amorphous SiO2 with 4.1 OH per nm², reaction O-[C4H12NSi]* + HfCp(NMe2)3 → O-Hf(C5H5)(NMe2)2* + [C4H12NSi]NMe2 (HfCp(NMe2)3 = (cyclopentadienyl)tris(dimethylamido)hafnium) at a full inhibitor layer of bis(dimethylamino)dimethylsilane (bound by SiMe2(NMe2)2 + H* → SiC4H12N* + C2H7N; 2.1 per nm²), 1.45 nm² cell, gas at 10 Pa by transition-state theory on HSE06-D3(BJ)//r²SCAN+rVV10 (remark: not checked against measurements; an unconfirmed saddle; one patch of a glass that a learned potential made; the slab has a lower form; with estimated vibrations) => base-10 logarithm of the per-site net rate in s⁻¹ at 150 °C, assuming no competing reactions -28.3, base-10 logarithm of the per-site net rate in s⁻¹ at 250 °C, assuming no competing reactions -23.9, base-10 logarithm of the per-site net rate in s⁻¹ at 350 °C, assuming no competing reactions -20.9
Si dangling bond (backed by three O) with added Cl near the interface of SiO2 on Si0.75Ge0.25(110) strained to Si, 4.3 Å into the amorphous SiO2 from interface 2 by HISS (remark: one site in one model; the site was built around H, so may be tight; a lower structure may be missing; not checked against measurements) => passivation reaction energy relative to Cl2 molecules, with the Fermi level at Si0.75Ge0.25 midgap (negative if exothermic) -3.35 eV, passivation reaction energy (negative if exothermic) from HCl, releasing 1/2 H2 (Fermi level at mid-gap of Si0.75Ge0.25) -2.33 eV
zinc-blende GaAs [F-43m], Ca on Ga's site by r²SCAN with HSE06 band edges (remark: a lower state may be missing; this method missed its lab check) => lowest stable defect charge state -1 e
SrTiO3 (amorphous), reaction Ti-O + H2O → Ti-OH + H-O of one molecule with one Ti-O bond, at one 1.78 Å bond picked as typical, with the attacked Ti bonded to 4 O, and the leaving O to 1 Ti and 3 Sr at angles of 99°, 108° and 133° to the bond by r²SCAN+rVV10 (remark: barely checked against measurements; a learned potential made the glass; other bonds change too; probably about 0.2 eV too low, to judge by coupled cluster on molecules; the search is unsure in glasses with a metal; the attacked bond doesn't fully break) => transition-state energy relative to the gas-phase molecule and pristine glass 0.49 eV
InSe (monolayer, freestanding) with CO in place of one selenium atom by r²SCAN+rVV10 => stable defect charge q (E_F = midgap) 0.00 e
SiF3-OB(OH)2 + HF + H3O⁺ reaction in water (Si-O cleavage, borosilicate glass cluster model), 3 further explicit waters, etchant at 1 mol/L, its parts already together, associative path by PBE0-D3(BJ)/SMD//B3LYP-D4 (remark: this method missed its lab check; the change with temperature is unreliable) => log10 of the per-bond transition state theory rate in s⁻¹ at 80 °C with 1 M preformed etchant complex 3.7
the reaction CH3I* → CH3* + I* on Si-terminated Mo3Si(110) by r²SCAN+rVV10//rev-vdW-DF2 (remark: not checked against measurements) => reaction energy at infinite separation of the adsorbed species -1.20 eV
otherwise H-covered Si(001) with a (2×1) reconstruction, reaction Si2H6(g) → SiH3* + SiH3* (dissociative adsorption; SiH3 goes to the Si atom and SiH3 to the Ga atom) at the two atoms of one dimer (bare Si and bare Ga), 2.36 nm² cell by transition-state theory on HSE06-D3(BJ)//r²SCAN+rVV10 with a ωB97M-V cluster correction (remark: r2SCAN+rVV10 missed its lab check on barriers) => log10 k_ads→TS (k in s⁻¹) at 800 °C 9.4, log10 k_ads→TS (k in s⁻¹) at 1000 °C 9.9
Rh [Fm-3m, #225], in uniaxial strain normal to (100), lateral lattice held by DFT (r2SCAN) (remark: run without spin, though a magnetic state lies lower at the highest stress) => separation of the neighboring rhodium atoms pulled apart most under tensile loading to 0% strain 2.687 angstrom, separation of the neighboring rhodium atoms pulled apart most under tensile loading to 1.2% strain 2.703 angstrom, separation of the neighboring rhodium atoms pulled apart most under tensile loading to 3% strain 2.728 angstrom, separation of the neighboring rhodium atoms pulled apart most under tensile loading to 6% strain 2.769 angstrom, separation of the neighboring rhodium atoms pulled apart most under tensile loading to 9% strain 2.811 angstrom
low-density non-crystalline InGaZnO4 (mass density 5.24 g/cm³), O atom (neighbours Ga at 1.83 Å (which has 4 O), In at 1.99 Å (4 O), Zn at 2.04 Å (4 O); 2.85 Å from the defect) at an O vacancy (charge 0; the missing O was bonded to 2 In and 1 Zn; nearest metals In at 1.8 Å, Zn at 2.1 Å, In at 2.5 Å, Ga at 3.1 Å and Ga at 3.6 Å) by LAK on r²SCAN geometries (remark: such values missed their lab check; a learned potential made the glass) => ¹⁷O quadrupolar coupling constant C_Q 4.71 MHz, η (EFG) 0.84
isolated neutral Cl–Sc atom pair, lowest electronic state found, relative to the separate atoms by scalar-relativistic CCSD(T) (remark: not checked against measurements) => interaction energy at a separation of 1 Å 79.70 eV, interaction energy at a separation of 1.1 Å 53.14 eV, interaction energy at a separation of 1.2 Å 35.64 eV, interaction energy at a separation of 1.3 Å 22.79 eV, interaction energy at a separation of 1.4 Å 13.91 eV, interaction energy at a separation of 1.5 Å 7.662 eV
Pt2Mo [Immm, #71] by PBEsol + Boltzmann transport (remark: the same calculation in r2SCAN missed its lab check; the lattice has imaginary phonons at 295 K in one or more functionals) => a-axis phonon-limited resistivity at 373 K 11.1 uOhm cm, phonon-limited electrical resistivity along b at 373 K 21.3 uOhm cm, c-axis phonon-limited resistivity at 373 K 31.2 uOhm cm, ρ_ph,avg at 373 K (average over directions) 17.8 uOhm cm
amorphous 2:1:1 indium-gallium-zinc oxide, O atom (of a hydroxyl; neighbours Zn at 1.98 Å (which has 5 O), In at 2.06 Å (5 O); H at 0.985 Å; 0.98 Å from the defect) at interstitial H (charge +1; as a hydroxyl; nearest metals Zn at 2.5 Å, In at 2.5 Å, In at 2.6 Å, Ga at 2.7 Å and In at 3.1 Å) by LAK with a full core hole on r²SCAN geometries (remark: such values missed their lab check; a learned potential made the glass) => shift in the O K-edge absorption threshold with respect to the same atom without the defect 1.87 eV, O K-edge NEXAFS centroid shift referenced to the same atom without the defect 1.06 eV
CH3CHC adsorbed on Al/Sc-terminated Al3Sc(111) by r²SCAN+rVV10//rev-vdW-DF2 (remark: the same calculation in rev-vdW-DF2 missed its lab check) => formation energy relative to CH4(g) and H2(g) 3.01 eV
*SiH2Br2 → *SiH2Br + *Br on t-WSi2(112) (tetragonal phase, Si-terminated) by rev-vdW-DF2 (remark: not checked against measurements) => reaction energy at infinite separation of the adsorbed species -1.35 eV
TaN [P-6m2, #187], carbon trapped by the tantalum vacancy, C next to 1 N, host N displaced off the lattice sites by DFT (r2SCAN) => nearest C–N separation 1.35 angstrom, C–vacancy distance (vacancy on the nearest ideal N site) 0.11 angstrom, distance from C to the nearest Ta vacancy 2.3 angstrom
N at the coincidence interface of Ru(0001) with β-Si3N4(0001), one solute atom per 1.58 nm², matched at 25:3 surface cells, rotated by 30°, Si3N4 strained by 2.6% and 2.6% by DFT (r2SCAN) (remark: this method missed its lab check; an idealized interface, with no sites tried inside the Si3N4; may not be fully relaxed; includes a transfer of charge that parted faces wouldn't have) => free-surface minus interface segregation energy per solute atom (Rice-Wang, negative = embrittling), with the solute on the Si3N4 fracture surface 2.21 eV, change in work of separation per unit area, solute on the Si3N4 fracture surface 0.22 J/m^2
a-InZnO (In:Zn = 1:3), O atom (neighbours Zn at 1.94 Å (which has 4 O), Zn at 2.02 Å (5 O), Zn at 2.03 Å (4 O), Zn at 2.07 Å (4 O)), defect-free, quenched sample 2 by LAK ΔSCF on r²SCAN geometries (remark: not checked against measurements; a learned potential made the glass) => ΔE_B(O 1s) with respect to the pristine-film O average 0.39 eV
*MoO2(CH3)Br + *H → *MoO2Br + *CH4 on Mo(111) by r²SCAN+rVV10//rev-vdW-DF2 (remark: the same calculation in rev-vdW-DF2 missed its lab check) => activation barrier from reactants adsorbed at infinite separation 1.02 eV
isolated neutral N–Ta atom pair, lowest electronic state found, head-on collision, by centre-of-mass energy by scalar-relativistic MP2 (remark: not checked against measurements) => distance of closest approach r_0 at E = 1000 eV 0.4567 angstrom, distance of closest approach r_0 at E = 3000 eV 0.3079 angstrom
gas-phase electron–TeHI collision process yielding the TeI⁺ fragment ion, a neutral H atom and 2 free electrons by B2GP-PLYP-D3(BJ)//ωB97X-D3(BJ) (remark: not checked against measurements) => thermochemical threshold at 0 K 10.76 eV
bare TiN(100) slab, reaction Ru(dmbd)(CO)3 → Ru(CO)3* + dmbd* (Ru(dmbd)(CO)3 = tricarbonyl(2,3-dimethylbutadiene)ruthenium) at a full inhibitor layer of acetylacetone (enol) (bound by Hacac → C5H7O2* + ½ H2; 3.4 per nm²), 1.78 nm² cell, gas at 10 Pa by transition-state theory on r²SCAN+rVV10 (remark: not checked against measurements; from a constrained structure, not a true saddle; its electronic state is in doubt; with estimated vibrations) => log₁₀ of the Arrhenius prefactor for the surface reaction starting from the adsorbed state, in s⁻¹, at 250 °C 11.1, log10 of the surface reaction rate constant relative to the adsorbed state, k in s⁻¹, T = 250 °C -48.4
amorphous Si3N4 surface with 4.3 NH2 and 4.3 NH groups per nm², surface Si atom (bonded to 4 N; 3.6 Å below the adsorbate-free surface's top heavy atom) beside intact adsorbed Mo(NMe2)4, coverage 0.86 per nm² by r²SCAN on r²SCAN+rVV10 geometries (remark: one small patch, and a learned potential made the glass; the surface is metastable, as it has a lower form; partly dissociated, with a bond stretched by over 18%; a bond of the surface opens) => Bader charge on Si in the ground state 3.06 e, final-state partial charge on Si from Bader analysis, including the charge of the core hole 2.97 e
reaction of adsorbed NH3 with adsorbed Cl to give adsorbed NH2 and HCl on the Si-terminated hexagonal MoSi2(10-11) surface by optB88-vdW//rev-vdW-DF2 (remark: the same calculation in rev-vdW-DF2 missed its lab check; the barrier may be too low, as DFT didn't follow the whole path) => activation barrier from reactants adsorbed at infinite separation 1.40 eV
O-deficient orthorhombic Pca2_1 Hf0.25Zr0.75O2 with uncompensated vacancies on 3.12% of the O sites, stress-free, one quasi-random Zr24Hf8O62 cell by DFT (r2SCAN) (remark: not checked against measurements) => average low-frequency dielectric constant at constant strain 24.7, mean optical dielectric constant 5.39, static dielectric constant along the long a axis at fixed strain 21.5, static dielectric constant along b at fixed strain 26.6, low-frequency dielectric constant along [001], the polar axis, at constant strain 25.9
isolated neutral Mn–Rh atom pair, lowest electronic state found, relative to the separate atoms by scalar-relativistic MP2 (remark: not checked against measurements) => interaction energy at a separation of 1.6 Å 3.733 eV, interaction energy at a separation of 1.8 Å 0.549 eV, interaction energy at a separation of 2 Å -1.107 eV
decomposition of adsorbed BOC(CH3)(CHC(CH3)(O)) to adsorbed acetylacetonate and adsorbed atomic boron on the (111) surface of copper, acac: acetylacetonate by optB88-vdW//rev-vdW-DF2 (remark: not checked against measurements) => reaction energy at infinite separation of the adsorbed species 1.77 eV
the third transition state in the aqueous cleavage of the Si-O bond of Si(OSiH3)(OH)2-OSiH3 (a cluster model of SiO2) by water (helped by H3PO4), 3 further explicit waters, etchant at 1 mol/L, associative path; at this point: Si-O breaks and H transfer by B3LYP-D4/C-PCM => Si–O(leaving group) distance 1.909 angstrom, imaginary-mode frequency ν_i (magnitude) 585 cm-1
*CH3C(CH2)CHC(CH2)CH2 + *O → *CH3C(CH)CHC(CH2)CH2 + *OH on Ru(10-15) by rev-vdW-DF2 (remark: not checked against measurements) => reaction energy at infinite separation of the adsorbed species 0.48 eV
oxygen vacancy in amorphous gallium–zinc oxide (Ga:Zn atomic ratio 2:1), 168-atom sample no. 8 by HSE06 + transition-state theory with r²SCAN prefactors (remark: a learned potential made the glass; not checked against measurements; corrected for the glass's own relaxation) => E_a of defect diffusion in charge state +2, 100–400 °C 1.41 eV, log₁₀(D₀ / cm² s⁻¹) for charge state +2, 100–400 °C -2.4
one Hf atom on free-standing monolayer h-BN with a four-atom hole (one N and its three neighbours) whose 6 rim atoms each carry one H by rev-vdW-DF2 on r²SCAN+rVV10 geometries (remark: the same calculation in r2SCAN+rVV10 missed its lab check; a lower state that displaces an atom of the sheet isn't counted) => E_sheet + E_free atom − E_sheet+atom at the most stable site 0.90 eV, energy of the lowest-energy site referenced to the adatom on the pristine sheet -0.13 eV
TiF3 adsorbed on C49 TiSi2(021) with Si termination (a < c < b setting) by detailed balance with unit sticking on RPBE//rev-vdW-DF2 (remark: the same calculation in rev-vdW-DF2 missed its lab check on binding energies; the surface itself rearranges) => log10(k_des/s⁻¹) at 200 °C 5.9, log10(k_des/s⁻¹) at 300 °C 8.0, log10(k_des/s⁻¹) at 400 °C 9.4